First-principles data

Crystal & Space group & Functional & Remark & Result \\
\hline
BeHgZn2S4 & R3m & r2SCAN & - & orientationally averaged effective hole mass (harmonic average) 0.538 m0 \\
cubic ZrMg$_{6}$O$_{8}$ & Fm-3m & HSE06 & doubtful & orientationally averaged effective hole mass (harmonic average) 1.948 m0 \\
Cd2HgS2Se & Imm2 & PBEsol+U & doubtful: the gap is so narrow that the bands may be inverted & orientationally averaged effective hole mass (harmonic average) 0.082 m0 \\
tetragonal Cd$_{2}$GeSiAs$_{4}$ & I-4 & r2SCAN & - & orientationally averaged effective hole mass (harmonic average) 0.106 m0; highest Gamma-point phonon wavenumber of the calculated cell 375.5 cm^-1 \\
Sc2In3N5 & Imm2 & vdW-DF-cx & - & orientationally averaged effective hole mass (harmonic average) 0.697 m0 \\
orthorhombic Ga$_{2}$ZnO$_{4}$ & Imma & EV93 & doubtful & orientationally averaged effective hole mass (harmonic average) 1.865 m0 \\
rhombohedral PbCaAgLiBr$_{6}$ & R3 & TASK & doubtful & orientationally averaged effective hole mass (harmonic average) 4.269 m0 \\
rhombohedral Na$_{6}$B$_{2}$AsP$_{3}$ & R3 & PBEsol & - & orientationally averaged effective hole mass (harmonic average) 0.701 m0; Voigt–Reuss–Hill shear modulus 11.34 GPa; E$_{VRH}$ 29.74 GPa; Voigt-Reuss-Hill Poisson ratio ν$_{VRH}$ 0.312; longitudinal acoustic velocity (polycrystalline average) 4.552 km s⁻¹ \\
PbGe2SSeTe & I4mm, tetragonal & GAM & - & orientationally averaged effective hole mass (harmonic average) 0.221 m0 \\
tetragonal Cs$_{2}$KF$_{3}$ & I4/mmm & PBEsol & doubtful & orientationally averaged effective hole mass (harmonic average) 5.720 m0 \\
YSc2InN4 & I-4m2 & optB88-vdW & - & orientationally averaged effective hole mass (harmonic average) 0.333 m0 \\
triclinic CaB$_{2}$ZrS$_{3}$O$_{3}$ & P1 & WC & - & orientationally averaged effective hole mass (harmonic average) 1.077 m0 \\
tetragonal ordered Mg$_{0.2}$Zn$_{0.8}$S & I-4 & PBEsol & - & orientationally averaged effective hole mass (harmonic average) 0.411 m0; Voigt–Reuss–Hill shear modulus 29.81 GPa; E$_{VRH}$ 78.84 GPa; single-crystal elastic constant C11 106.3 GPa; single-crystal elastic constant C12 53.35 GPa \\
triclinic Ga$_{2}$AuAgTe$_{4}$ & P1 & HSE06 & doubtful: it relaxed to a cell whose proportions differ from the given one's by over 8% & orientationally averaged effective hole mass (harmonic average) 0.630 m0; mixing enthalpy with respect to P1 AuGaTe$_{2}$ and P1 AgGaTe$_{2}$ 36.22 meV atom⁻¹ \\
tetragonal Mg$_{2}$NaRbAs$_{2}$ & P4mm & SG4 & doubtful & orientationally averaged effective hole mass (harmonic average) 0.582 m0 \\
orthorhombic Hg$_{3}$Pb$_{3}$SeTe$_{5}$ & Pmm2 & PBEsol & - & orientationally averaged effective hole mass (harmonic average) 0.415 m0 \\
trigonal Pb$_{6}$STe$_{5}$ & P-3m1 & optB86b-vdW & - & orientationally averaged effective hole mass (harmonic average) 0.136 m0 \\
monoclinic Sn$_{2}$CdMgO$_{6}$ & Pm & LDA & doubtful & orientationally averaged effective hole mass (harmonic average) 1.614 m0 \\
BeHgS2 & Pmc21 & r²SCAN+SOC & - & orientationally averaged effective hole mass (harmonic average) 0.519 m0 \\
tetragonal GaLi$_{4}$Br$_{5}$ & I4/m & TASK & - & orientationally averaged effective hole mass (harmonic average) 0.512 m0 \\
MgHgSi2Sb4 & I-4 & MN15-L & - & orientationally averaged effective hole mass (harmonic average) 0.175 m0 \\
ScInS2 & R3m & TASK & - & orientationally averaged effective hole mass (harmonic average) 0.341 m0 \\
rhombohedral Cd$_{3}$ZnTe$_{3}$Se & R3m & PBEsol & - & orientationally averaged effective hole mass (harmonic average) 0.180 m0; Voigt–Reuss–Hill shear modulus 16.28 GPa; E$_{VRH}$ 43.66 GPa; single-crystal elastic constant C11 72.12 GPa; single-crystal elastic constant C12 35.74 GPa \\
tetragonal Zn$_{2}$OSe & I-42d & PBEsol & - & orientationally averaged effective hole mass (harmonic average) 0.244 m0 \\